Pb3S2Se [P-3m1] by GGA-PBE → C33 77.32 GPa, C44 43.47 GPa, Poisson's ratio from the Hill-averaged bulk and shear moduli 0.255, polycrystalline longitudinal sound velocity 3.513 km s⁻¹, polycrystalline transverse sound velocity 2.015 km s⁻¹, θ_D^el 218.0 K
HfZr2N3 [P-3m1] by GGA-PBEsol → C33 442.2 GPa, C44 201.7 GPa, Poisson's ratio from the Hill-averaged bulk and shear moduli 0.249
SnSi2Ge3 [I-4m2] by GGA-PBEsol → C33 117.0 GPa, C44 55.22 GPa, Poisson's ratio from the Hill-averaged bulk and shear moduli 0.232, hardness (Vickers, empirical estimate) 6.945 GPa, polycrystalline longitudinal sound velocity 5.349 km s⁻¹, polycrystalline transverse sound velocity 3.158 km s⁻¹
CaMgGe2Si2 [R3m] by GGA-PBEsol → C33 91.52 GPa, C44 35.47 GPa
BiSbTe2Se [R3m] by DFT-LDA → C33 58.40 GPa, C44 38.23 GPa, highest zone-center phonon frequency of the computed cell 171.1 cm^-1, Poisson's ratio from the Hill-averaged bulk and shear moduli 0.248
ZrTiS2Se2 [P-3m1] by DFT-LDA → C33 70.22 GPa, C44 23.08 GPa
InGaAl4P6 [P3m1] by GGA-PBEsol → C33 161.0 GPa, C44 38.34 GPa, highest zone-center phonon frequency of the computed cell 470.9 cm^-1
CoPtSi4 [R-3m] by GGA-PBE → C33 239.3 GPa, C44 46.95 GPa